First-principles data

Calculations on the aqueous cleavage of the Si-Ge bond of Si(OSiH3)(GeH3)2-GeH3 (a cluster model of SiGe under its native oxide) by water (in neat water with 3 additional explicit waters, direct route without adduct formation) with LC-ωPBE-D3(BJ)/SMD//B3LYP-D4 (remark: this method missed its lab check) yield a Gibbs energy of the reactant complex relative to the separated reactants (25 °C) of 24.5 kJ/mol, a Gibbs energy of the first transition state relative to the separated reactants (Si-O forms, Si-Ge breaks and H transfer, 25 °C) of 94.0 kJ/mol, a Gibbs energy of the intermediate relative to the separated reactants (with the bond broken and a new group on the center, 25 °C) of 82.9 kJ/mol, a Gibbs energy of the second transition state relative to the separated reactants (2 H transfers, 25 °C) of 83.5 kJ/mol and a Gibbs energy of the product complex relative to the separated reactants (25 °C) of -56.0 kJ/mol.
Calculations on Ta((CH3)3CN)(N(CH3)2)N adsorbed on N-terminated ε-TaN(10-11) with rev-vdW-DF2 yield a net Bader charge on the adsorbate of -0.83 e, a work function change on adsorption (one adsorbate per 1.96 nm²) of -0.55 eV and a highest harmonic wavenumber of the adsorbate of 3029 cm-1.
With DD-RSH-CAM, we obtain for a Ta-on-Be substitution (Ta(Be)) in wurtzite BeO a distance from the Ta atom to its nearest neighbour, O (charge +3) of 1.83 Å, a displacement of the Ta atom from the lattice site (charge +3) of 0.22 Å, a distance from the Ta atom to its nearest neighbour, O (charge +2) of 1.85 Å, a displacement of the Ta atom from the lattice site (charge +2) of 0.26 Å, a distance from the Ta atom to its nearest neighbour, O (charge +1) of 1.94 Å and a displacement of the Ta atom from the lattice site (charge +1) of 0.26 Å.
With harmonic transition-state theory on rev-vdW-DF2, we obtain for the elementary step CH3NC(CH3)NC* + * → CH2NC(CH3)NC* + H* on Ru(0001) (remark: this method missed its lab check on barriers) a log10 of the forward rate constant in s⁻¹ (200 °C) of 10.1, a log10 of the forward rate constant in s⁻¹ (300 °C) of 10.6, a log10 of the forward rate constant in s⁻¹ (400 °C) of 10.9 and a log10 of the backward rate constant in s⁻¹ (300 °C, per site at unit coverages) of 6.5.
With r²SCAN+rVV10, we obtain for Gd-doped wurtzite AlN with Gd on 8.33% of cation sites (zero external stress, random alloy modelled by one Al44Gd4N48 SQS) a mean Born effective charge of Al (perpendicular to c) of 2.56 e, a mean Born effective charge of Al (along c) of 2.71 e, a mean Born effective charge of Gd (perpendicular to c) of 3.18 e, a mean Born effective charge of Gd (along c) of 3.34 e, a mean Born effective charge of N (perpendicular to c) of -2.61 e and a mean Born effective charge of N (along c) of -2.76 e.
With HSE06//r²SCAN+rVV10, we obtain for fluorinated ZrO2(-111) (monoclinic, rearranged, with F) following O → 2 F substitution at 1.5 sites/nm² (lateral cell area of 1.33 nm²) (remark: a rebuilt layer, which a real surface needn't reach) a highest occupied level of the slab's upper half (relative to vacuum) of -9.81 eV and a lowest unoccupied level of the slab's upper half (relative to vacuum) of -3.77 eV.
With r²SCAN ΔSCF on r²SCAN+rVV10 geometries, we obtain for a surface Hf atom (bonded to 6 O, and to Ru of the adsorbate; 1.9 Å below the adsorbate-free surface's top heavy atom) beside the adsorbed product of the step O-H* + RuCp2 → O-Ru(C5H5)* + CpH on hydroxylated monoclinic HfO2(-111), with 2.3 terminal OH and 2.3 bridging OH per nm² (coverage 0.76 per nm²) (remark: its lab check passed, but had no case like this; the product may have lower forms; less sure for a transition metal in a compound) a core-level Hf 4f7/2 binding-energy shift (relative to the substrate's own line) of -0.33 eV, an initial-state part of the Hf 4f7/2 shift (relative to the substrate's own line) of -0.23 eV and a final-state (screening) part of the Hf 4f7/2 shift (relative to the substrate's own line) of -0.10 eV.
With r²SCAN+rVV10, we obtain for polar Pca2₁ HfO2 containing Sc on 12.5% of cation sites together with compensating O-site vacancies on 3.12% of O sites ((111) film, -2% biaxial strain, one Hf28Sc4O62 SQS) a mean Born effective charge of Sc of 3.94 e, a mean Born effective charge of Hf of 5.15 e and a mean Born effective charge of O of -2.58 e.